Computed values

Compound  Symmetry  Case  Functional  Minimum Ag–Ag separation [Å]
W3AgRh8  P-1  middle pair  DFT (r2SCAN)  3.755
Nb4AgAu11  Amm2, orthorhombic  pair arrangement: intermediate  DFT (r2SCAN)  4.105
Ta12Ag2Ir13  Cm, monoclinic  two solute atoms near each other  DFT (r2SCAN)  2.756